When Pt substituting for Co (next to 4 Co, 4 Fe and 4 Mn) in Mn3Fe3Co2Ni4 [P4mm] (12.5% Pt) is calculated with GGA-PBEsol, the lattice parameter a is 2.450 angstrom, the cell parameter along the c axis is 21.21 angstrom, the doped-site bond distance d<sub>avg</sub>, averaged over the 12 nearest neighbours is 2.512 angstrom and the relative change in volume per atom is 1.286 %. We ran SOGGA on a neutral missing aluminum atom (site 5 of 8) in monoclinic ordered AlP<sub>0.125</sub>As<sub>0.375</sub>Sb<sub>0.5</sub> [Pm] (32 atoms per supercell, pure elements as reference) (remark: doubtful) and found that its ΔE<sub>f</sub> is 2.08 eV. We ran GGA-PBEsol on neutral germanium on the phosphorus site in tetragonal YFe<sub>2</sub>GeP [I4mm] (25 atoms per supercell, pure elements as reference) and found that its ΔE<sub>f</sub> is 1.69 eV. We ran r²SCAN on a (10-10) slab of hexagonal LuCuAl [P-62m] (d<sub>slab</sub> = 12.1 Å) and found that its γ<sub>surf</sub> is 1.74 J/m². When monoclinic Fe<sub>3</sub>Co<sub>8</sub>Ni<sub>2</sub> [C2/m] is calculated with SCAN+rVV10 (remark: doubtful: it includes the strain energy of another functional's geometry), the heat of formation is -0.06 eV atom⁻¹. We ran DFT-LDA on monoclinic PdAgBr<sub>6</sub> [C2/m] and found that its DOS near E<sub>F</sub> (about ±0.4 eV) is 0.545 states/eV per atom. We ran r²SCAN on La2Rh3Co2B4 [Fmmm] and found that its lattice parameter a is 5.351 angstrom, its b-axis length is 9.962 angstrom and its cell parameter along the c axis is 10.95 angstrom. We ran HSE on Cu3ZnAl2 [Imma] and found that its DOS near E<sub>F</sub> (about ±0.4 eV) is 0.135 states/eV per atom.